Computed values

compound; space group; case; theory; result
silver iron tantalum oxide (AgFeTaO₄); P4₃22; -; PBE+U; net magnetic moment μ 0.00 μB per atom
ScInSe3; P3m1; -; PBE0; calculated smallest valence-to-conduction band gap at the same k-point 2.672 eV
Ca3CdO4; Cmmm; -0.5% uniaxial strain along [100]; GGA-PBEsol; "maximum first-shell bond length around calcium 2.381 Å; mean transverse normal strain 0.131 %"
Si₃C₂Ge; I-4m2; -3% isotropic strain within the (001) plane; DFT-LDA; "density of electronic states g(E) within roughly 0.2 eV on either side of the Fermi level 0.234 states/eV per atom; average in-plane stress (tensile positive) -7.609 GPa"